crystal & system & theory & remark & result \\
\hline
α-quartz SiO₂(0001) surface with 9.7 geminal OH groups per nm² & etch step (*O)2SiF2 + ClF3(g) → (*O)SiF3 + *OClF2 (ClF3 breaking the Si-O back bond), 1.44 nm² slab model & transition-state theory on r2SCAN+rVV10 & this method missed its lab check on barriers; a lower path may exist & log10 of the rate of crossing the barrier in s⁻¹ (from the gas at 1 Torr, per free site, 25 °C) -13.9; log10 of the rate of crossing the barrier in s⁻¹ (from the gas at 1 Torr, per free site, 250 °C) -7.9; log10 of the rate of crossing the barrier in s⁻¹ (from the gas at 1 Torr, per free site, 600 °C) -4.4; log10 of the rate constant of crossing the barrier in s⁻¹ (from the adsorbed state, 25 °C) -12.7; log10 of the rate constant of crossing the barrier in s⁻¹ (from the adsorbed state, 250 °C) -2.4; log10 of the rate constant of crossing the barrier in s⁻¹ (from the adsorbed state, 600 °C) 3.0 \\
Si(111), with one OH on each top Si atom & reaction O-H* + InMe3 → O-InMe2* + CH4 (first ligand exchange), lateral cell size 1.15 nm² & transition-state theory on HSE06-D3(BJ)//r2SCAN+rVV10 & r2SCAN+rVV10 missed its lab check on barriers & log10 of the rate of crossing the barrier in s⁻¹ (from the gas at 1 Torr, per free site, 100 °C) 1.7; log10 of the rate of crossing the barrier in s⁻¹ (from the gas at 1 Torr, per free site, 200 °C) 1.2; log10 of the rate of crossing the barrier in s⁻¹ (from the gas at 1 Torr, per free site, 300 °C) 0.8; log10 of the rate of crossing the barrier in s⁻¹ (from the gas at 1 Torr, per free site, 400 °C) 0.6; log10 of the rate constant of crossing the barrier in s⁻¹ (from the adsorbed state, 100 °C) 4.7; log10 of the rate constant of crossing the barrier in s⁻¹ (from the adsorbed state, 200 °C) 6.3 \\